First-principles data

formula & case & functional & remark & imaginary frequency of the transition state across [010] (absolute value) [THz] \\
\hline
Si adatom on the Pd-terminated (10-11) surface of Fe$_2$P-type Pd$_2$Si & bulk-terminated, minimum-surface-energy termination & r²SCAN & not checked against measurements; the crystal distorts easily, so it may depend on the cell; the path runs obliquely to this direction & 1.3 \\